Calculated properties

TaV₂Ru₃ (P4/mmm) by r2SCAN → interband ε2 (0.5 eV) 91, interband ε2 (0.75 eV) 56, interband ε2 (1 eV) 36, interband ε2 (1.25 eV) 31, interband ε2 (1.5 eV) 34, interband ε2 (2 eV) 45
Ca₂Cu₃As₄ (Ibam) by r2SCAN → interband ε2 (3 eV) 11, interband ε2 (5 eV) 8.8
Ca₈Au₂Sn (C2/m) by r2SCAN → interband ε2 (0.5 eV) 48, interband ε2 (0.75 eV) 46, interband ε2 (1 eV) 35, interband ε2 (1.25 eV) 25, interband ε2 (1.5 eV) 20, interband ε2 (2 eV) 11
BaSr₂LaPd (P4/mmm) by r2SCAN → interband ε2 (3 eV) 4.3, interband ε2 (5 eV) 2.7
RbCuZrTe₂S (Cmcm) by r²SCAN+rVV10 → interband ε2 (0.5 eV) 10, interband ε2 (0.75 eV) 6.9, interband ε2 (1 eV) 2.9, interband ε2 (1.25 eV) 3.5, interband ε2 (1.5 eV) 3.2, interband ε2 (2 eV) 7.4
YMgGe (I4/mmm) by r2SCAN → interband ε2 (3 eV) 11, interband ε2 (5 eV) 8.7
SrAgGa4 (Cmcm) by r2SCAN → interband ε2 (0.5 eV) 101, interband ε2 (0.75 eV) 98, interband ε2 (1 eV) 81, interband ε2 (1.25 eV) 54, interband ε2 (1.5 eV) 38, interband ε2 (2 eV) 25
Ni₈Ge₂As (Immm) by r2SCAN → interband ε2 (0.5 eV) 83, interband ε2 (0.75 eV) 60, interband ε2 (1 eV) 44, interband ε2 (1.25 eV) 40, interband ε2 (1.5 eV) 28, interband ε2 (2 eV) 15
Cr₂RhIr (Cmmm) by r2SCAN → interband ε2 (3 eV) 25, interband ε2 (5 eV) 7.2
CaMgGa₃ (I-4m2) by r2SCAN → interband ε2 (3 eV) 19, interband ε2 (5 eV) 5.7
Sc₃RhAl₃Ge₂ (P-62m) by r2SCAN → interband ε2 (0.5 eV) 16, interband ε2 (0.75 eV) 7.0, interband ε2 (1 eV) 17, interband ε2 (1.25 eV) 22, interband ε2 (1.5 eV) 21, interband ε2 (2 eV) 20
HfV2 (I4122) by r2SCAN → interband ε2 (0.5 eV) 72, interband ε2 (0.75 eV) 56, interband ε2 (1 eV) 45, interband ε2 (1.25 eV) 38, interband ε2 (1.5 eV) 34, interband ε2 (2 eV) 29